Calculated properties

* three-step thermal ALD of Mo on the Mo(110) surface with sequential MoCl5, HI and H2 exposures, doses: 10 Pa for 2 s then 100 Pa for 10 s then 100 Pa for 10 s, with 5 s purges: a mean-field microkinetic model on r2SCAN+rVV10//rev-vdW-DF2 (worse than guessing on published processes) (remark: this model missed its lab check; self-limited growth) net Mo GPC at 300 °C 0.19 atoms/nm², net Mo GPC at 400 °C 0.53 atoms/nm²
* thermal ALD of Mo3Si on Si-terminated Mo3Si(110) using MoCl5 and then Si3H8, doses: 10 Pa for 2 s then 100 Pa for 10 s, with 5 s purges: a mean-field microkinetic model on r2SCAN+rVV10//rev-vdW-DF2 (worse than guessing on published processes) (remark: this model missed its lab check; some by-products' volatility is assumed; no growth of Mo3Si; that may be false, as this functional puts deposition too far uphill; the amount may depend on the film's assumed reach) net Mo GPC at 100 °C 0.00 atoms/nm², net Si GPC at 100 °C 0.00 atoms/nm², net Mo GPC at 200 °C 0.00 atoms/nm², net Si GPC at 200 °C 0.00 atoms/nm²
* AB-type thermal ALD of MoSi2 on silicon-terminated hexagonal MoSi2(10-11) (A = MoF6, B = SiH4), doses: 10 Pa for 2 s then 100 Pa for 10 s, with 5 s purges: a mean-field microkinetic model on rev-vdW-DF2 (worse than guessing on published processes) (remark: this model missed its lab check; some by-products' volatility is assumed; saturation is unsure, as dense layers rebuild the surface; self-limited growth, off the film's composition; the amount may depend on the film's assumed reach) net Mo GPC at 100 °C 1.8 atoms/nm², net Si GPC at 100 °C 1.1 atoms/nm²